Computed values

1. HfZr2TiS6O2 (space group C2): r2SCAN (remark: doubtful: it includes the strain energy of another functional's geometry) energy of mixing ΔE_mix (reference states: HfZr2TiO8 and HfZr2TiS8, both in space group C222) 207.7 meV per atom
2. HfZr2TiS4O4 (space group C2): PBEsol (remark: doubtful: the cell and its end members may not have kept one structure) energy of mixing ΔE_mix (reference states: HfZr2TiO8 and HfZr2TiS8, both in space group C222) 196.3 meV per atom